DFT results

The (Li_{Mg} + N_{O}) complex in MgO (magnesium oxide) (charge -1, spin 1/2, about C4v symmetry, nucleus: Li with 5 O at 2.04 to 2.17 Å and 1 N at 2.23 Å, part of the defect, 2.23 Å from the atom with the most spin) was studied in r²SCAN on HSE06 geometries, where its ⁷Li isotropic hyperfine coupling constant equals 3.68 MHz, its dipolar HFCC A_dip of ⁷Li (A∥ = A_iso + 2A_dip) equals 3.65 MHz, its C_Q(⁷Li) equals -0.02 MHz and its local spin population from Voronoi analysis equals 0.033 electrons.
Within HSE, the (Li_{Al} + S_{N}) complex in AlN (aluminum nitride) (charge +2, spin 3/2, about C3v symmetry, nucleus: Li with 4 N at 2.05 to 2.19 Å, 1 S at 2.30 Å and 3 Al at 2.58 Å, part of the defect, 2.05 Å from the atom with the most spin) (remark: the ground state is unsure) is found to have a ⁷Li isotropic hyperfine coupling constant of 9.04 MHz, a dipolar HFCC A_dip of ⁷Li (A∥ = A_iso + 2A_dip) of -1.79 MHz, a C_Q(⁷Li) of 0.03 MHz, a local spin population from Voronoi analysis of 0.100 electrons, a s-projected spin magnetization within the atom's PAW sphere of 0.003 electrons and a local p-channel spin population (PAW-sphere projection) of 0.013 electrons.